- HfSeS on PtSeTe: r2SCAN+rVV10 with HSE06 band edges (remark: unreliable, as it has next to no gap) conduction-band offset (top layer minus the bottom layer) -0.920 eV
- F-43m ZnTe(110) on Cmcm Ta3N5(001): r2SCAN+rVV10 with HSE06 band edges valence-band offset (film minus the substrate) 0.254 eV, conduction-band offset (film minus the substrate) 0.0525 eV
- BaO(100) [Fm-3m] on MgTi2O5(001) [Cmcm]: r2SCAN+rVV10 with HSE06 band edges valence-band offset (film minus the substrate) 1.40 eV, conduction-band offset (film minus the substrate) 0.175 eV
- Ca4Pb3Sn in P4/mmm, partner: GaN(10-10): r2SCAN+rVV10 with HSE06's edges Φ_Bn at the GaN(10−10) interface (r2SCAN+rVV10, HSE06 band edges) 1.40 eV, Φ_Bp at the GaN(10−10) interface (r2SCAN+rVV10, HSE06 band edges) 1.85 eV